First-principles data

| Formula | Space group | System | Method | Result |
|---|---|---|---|---|
| rhombohedral diantimony triselenide | R-3m, #166 | - | r²SCAN+D4 | lowest q = 0 optical phonon frequency ν_opt (minus sign if imaginary) 49.92 cm-1 |
| Mn2Ir4HgGe | R-3m, #166 | (0001) plane strained biaxially by +1.5% | r²SCAN | volume per atom 15.0 Å3/atom |